Simulation summary

Task: estimate the scalar-relativistic r²SCAN result for an isolated pair of neutral Mg and Re atoms (lowest electronic state found).
Answer: gap from the lowest to the next electron configuration found with the atoms 1.5 Å apart 0.78 eV, gap from the lowest to the next electron configuration found with the atoms 1.8 Å apart 0.67 eV, gap from the lowest to the next electron configuration found with the atoms 2 Å apart 0.07 eV, gap from the lowest to the next electron configuration found with the atoms 2.2 Å apart 0.44 eV, gap from the lowest to the next electron configuration found with the atoms 2.4 Å apart 0.29 eV and gap from the lowest to the next electron configuration found with the atoms 2.6 Å apart 0.13 eV

Q: What does rev-vdW-DF2//r²SCAN+rVV10 give for the reaction O-H* + Si3H8 → O-SiH2(SiH3)* + SiH4 on amorphous SiO2 with 4.1 OH per nm² (1.45 nm² cell) (remark: not checked against measurements; one patch of a glass that a learned potential made; the slab has a lower form)?
A: The ΔE_rxn (separated reactants → adsorbed products) is -1.19 eV, the net reaction energy with reactants and products at infinite separation is -1.08 eV and the byproduct desorption energy, E_des is 0.11 eV.

Task: estimate the r²SCAN+rVV10 result for one Ni atom on suspended single-layer 1H-MoS2 with two adjacent S2 double vacancies, each an empty column (as adsorbed, periodic sheet model with 77 atoms).
Answer: HOMO level, with the atom-side vacuum level as zero -5.76 eV and absolute LUMO level on the vacuum scale, atom side -5.08 eV

Task: estimate the scalar-relativistic r²SCAN result for an isolated pair of neutral Lu and Hf atoms (lowest electronic state found, spin-unrestricted).
Answer: net number of unpaired electrons at 0.5 Å 1, net number of unpaired electrons at 0.6 Å 1, net number of unpaired electrons at 0.7 Å 1, net number of unpaired electrons at 0.8 Å 3, net number of unpaired electrons at 0.9 Å 1 and net number of unpaired electrons at 1 Å 1

Task: estimate the transition-state theory on rev-vdW-DF2//r²SCAN+rVV10 result for tetrakis(dimethylamido)hafnium adsorbed on a full inhibitor layer of hexafluoroacetylacetone (enol) (bound by Hhfac + NH2* → C5HO2F6* + NH3; 1.7 per nm²), less one molecule per cell, on amorphous Si3N4, surface groups: 4.3 NH2/nm² + 4.3 NH/nm² (surface cell area 1.16 nm²) (remark: not checked against measurements; one patch of a glass that a learned potential made; the slab has a lower form; with estimated vibrations).
Answer: Arrhenius desorption activation energy of the intact molecule at 250 °C 0.79 eV, log10 of the molecular desorption rate constant in s⁻¹ at 150 °C 9.6, log10 of the molecular desorption rate constant in s⁻¹ at 250 °C 11.5 and log10 of the molecular desorption rate constant in s⁻¹ at 350 °C 12.7

Task: estimate the harmonic transition-state theory on optB88-vdW//rev-vdW-DF2 result for the reaction RhF2* + H* → RhF* + HF* on Rh(111) (remark: the same calculation in rev-vdW-DF2 missed its lab check on barriers; the saddle is only one stage's, and another may be higher; DFT didn't follow the whole path).
Answer: log10(k_f/s⁻¹) at 200 °C, per site at unit coverages 4.4, log10(k_f/s⁻¹) at 300 °C, per site at unit coverages 6.1, log10(k_f/s⁻¹) at 400 °C, per site at unit coverages 7.2 and log10 of the reverse reaction rate per site in s⁻¹ at unit coverages and 300 °C 7.9

Task: estimate the optB88-vdW//rev-vdW-DF2 result for cyclo[C(CHC)CH(O)CHCHCHCH]* + O* → cyclo[C(CHC)CH(O)CCHCHCH]* + OH* on Ru(10-15) (remark: the same calculation in rev-vdW-DF2 missed its lab check).
Answer: energy barrier measured from the isolated adsorbed reactants 1.94 eV

Q: What does r²SCAN+rVV10 give for Gd_Zr at the 180° domain wall on (010) in polar orthorhombic ZrO2 (space group Pca2_1) (tetragonal order parameter of equal sign on both sides, polar layers in registry, charge q = -1, defect at (0, 0, 0) referred to the nonpolar parent cell, 54 Å² of wall per defect) (remark: not checked against measurements; uncorrected for its images' field, which can attract the wall)?
A: The magnitude of the energy change of the defect from one domain to the other is 0.000 eV.

Q: What does r²SCAN+rVV10 give for the band of the twist of CH2 bonded to C and N (3 modes per cell) at the reacting site after the step Si-H* + Hf(NEtMe)4 → Si-Hf(NEtMe)3* + HNEtMe on H–Si(100)(2×1) with one Si–H bond per dimer atom (1.2 nm² surface cell) (remark: the product may have lower forms)?
A: The mean harmonic wavenumber weighted by IR intensity is 1333 cm-1.

Q: What does rev-vdW-DF2//r²SCAN+rVV10 give for the etch step (*Ge)2Si(OH)2 + H2O(g) + H2O(g) → (*Ge)Si(OH)3 + *GeH + H2O(g) (H2O breaking the Si-Ge back bond, with a second H2O as the proton's relay; once the site has reacted with 1 H2O) on H/Si0.5Ge0.5(100)-(2×1) at a coverage of one H on each dimer atom (central Si with r(Si–O) = 1.64, 1.65 Å and r(Si–Ge) = 2.38, 2.39 Å before reaction, scissile bond 2.38 Å, A_cell = 1.22 nm²) (remark: r2SCAN+rVV10 missed its lab check on barriers; a higher saddle may lie on the way; one random arrangement of the alloy; the saddle covers only part of the step)?
A: The ΔE‡ relative to the adsorbed reactants is 1.26 eV, the TS energy relative to isolated reactants is 0.22 eV and the transition-state energy relative to the adsorbed products is 1.11 eV.

Task: estimate the r²SCAN with semicore states result for an O atom (bonded to 1 In and 3 Zn at 1.98 to 2.11 Å) in amorphous In-Zn oxide (In:Zn = 1:5) (defect-free, quenched sample 2) (remark: such values missed their lab check; a learned potential made the glass).
Answer: ¹⁷O quadrupole coupling C_Q (eQV_zz/h) -2.50 MHz

Q: What does HSE06 + Boltzmann transport with a constant mean free path give for CuBaP (P6_3/mmc) (cell and coordinates from the r²SCAN meta-GGA) (remark: the same calculation in r2SCAN missed its lab check; its Fermi surface is small, so slight doping could change this greatly; the mean Hall coefficient's sign depends on the scattering that is assumed; so anisotropic that a polycrystal's value can lie far from the mean)?
A: The ordinary Hall coefficient R_0 at 295 K in a weak field parallel to a (negative for electron-like carriers) is -739 ×10⁻¹⁰ m³/C, the R_H (ordinary, B → 0, B ∥ c, T = 295 K, negative if electron-like) is 1050 ×10⁻¹⁰ m³/C and the ordinary Hall coefficient R_0 in the weak-field limit at 295 K, averaged over directions (negative for electron-like carriers) is -142 ×10⁻¹⁰ m³/C.

Task: estimate the DFT (PBEsol) result for disorder due to antisite defects in AlRu (Pm-3m) (S_LRO = 0.00, versus 1 for the ordered crystal and 0 for random site occupancy) (remark: run without spin, though such a defect may be magnetic; a cell changed shape, which a film might not allow).
Answer: electronic density of states at the Fermi energy, N(E_F) 0.67 states/(eV atom) and excess energy per atom over the defect-free crystal 0.326 eV per atom

Q: What does rev-vdW-DF2 give for an interstitial B atom beneath the Mo(110) surface (B in its lowest-energy position at depths up to 2.15 Å, 1.8 atoms nm⁻²) (remark: this method missed its lab check on pure metals)?
A: The solution energy of boron with respect to gaseous BH3 less 3/2 H2 (exothermic negative) is -0.34 eV and the ΔE relative to on-surface B is 0.61 eV.

Q: What does one-shot HSE06 on r²SCAN+rVV10 orbitals and geometries give for a free-standing β-Ga2O3 (010) slab (C2/m phase) with 5 cation layers (indices defined for lattice constants 12.2, 3.0, 5.8 Å, nothing adsorbed) (remark: not checked against measurements; it may have no barrier to the lower form; only metastable; the k-mesh can miss a band edge)?
A: The ionisation potential referenced to the higher of the two faces' vacuum levels is 7.99 eV, the IP (surface with the lower vacuum level) is 7.23 eV, the electron affinity of the surface with the higher vacuum level is 4.99 eV, the electron affinity (EA) on the lower-vacuum-level side is 4.22 eV and the calculated band gap (counting any surface states) is 3.0 eV.

Q: What does r²SCAN+rVV10 give for a surface Ir atom (bonded to 9 Ir, and to Cl of the adsorbate; level with the adsorbate-free surface's top heavy atom; one of 5 alike) beside reacted WCl6 (split into Cl5W (on Ir) and Cl (on Ir)) on bare Ir(111) (coverage 0.98 per nm²) (remark: other products may be lower)?
A: The minimum bond distance r_min(Ir–Ir) is 2.64 Å, the longest Ir-Ir bond distance is 2.76 Å and the d(Ir–Cl_ads) is 2.47 Å.